DFT results

crystal, symmetry, case, functional, result
K2ThBr6, "P-31m, #162", +2% [11-20] uniaxial strain, r2SCAN+D3(BJ), "energy relative to the unstrained cell 0.660 meV/atom; uniaxial stress, positive in tension 0.275 GPa"
CoAsO4, "C2/m, #12", +2.4% biaxial strain parallel to (100), r2SCAN+rVV10, "energy relative to the unstrained cell 19.05 meV/atom; mean in-plane stress, positive in tension 12.04 GPa"